DFT results

Formula & Case & Functional & Remark & Result \\
\hline
a free-standing (100) film of 8 cation layers cut from antipolar orthorhombic (Pbca) HfO2 & indexed on a 10.0 × 5.2 × 5.0 Å cell, bare & one-shot HSE06 on r2SCAN+rVV10 orbitals and geometries & not checked against measurements; the k-mesh can miss a band edge & ionisation potential averaged over the two faces 8.19 eV; electron affinity averaged over both surfaces 2.70 eV; calculated energy gap (counting any surface states) 5.49 eV \\
free-standing (011) slab of monoclinic (P21/c) ZrO2 with 8 cation layers & double-sided HF adsorption, 3 per side per 38 Å² cell & one-shot HSE06 on r2SCAN+rVV10 orbitals and geometries & this method missed its lab check; sensitive to the arrangement of H; the k-mesh can miss a band edge & depth of the bulk valence band maximum below the average of the two surface vacuum levels 8.57 eV \\